N12 gives the (100) face of Ti8Si (I4/mmm, tetragonal) (12.9 Å film) (remark: doubtful: it includes the strain energy of another functional's geometry) a surface formation energy of 2.2 J m-2.